{"formula": "4H-silicon carbide", "sg": "P6_3mc", "case": "C–Mg defect pair (C_i–Mg_Si), 4H polytype, charge +1, Cs symmetry", "xc": "HSE06 at r2SCAN's lattice", "d_min(C–C) at the defect [Å]": 1.517, "average distance between the defect Mg atom and 2 neighboring C atoms [Å]": 1.901}